DFT results

Compound; Case; Theory; Remark; Energy of the oxidized interface relative to the stoichiometric one (uncorrected, referenced to O₂ at 0 K) [eV per O added]
slab of Pca2_1 Hf₀.₅Zr₀.₅O₂(111) in contact on both sides with the (111) surface of short-circuited iridium electrodes; 6 cation planes thick, ordered alloy, fcc Ir strained to fit the film, abrupt single-domain model, polarization counted from cubic fluorite, with 1 O added for each outermost cation at its top interface, polarized away from the top interface; PBEsol on r²SCAN+rVV10 geometries; "not checked against measurements; includes any change in the interface's reconstruction"; -1.01
short-circuited Pt(111)/wurtzite AlN(0001)/Pt(111) capacitor; 8 cation planes thick, fcc Pt strained to fit the film, single domain, with 1/3 O added for each outermost cation at its top interface, polarized toward the top interface; RPBE on r²SCAN+rVV10 geometries; "not checked against measurements; an electrode reconstructed; an interface reacted; an electrode reconstructed in the reference capacitor; includes any change in the interface's reconstruction"; -1.08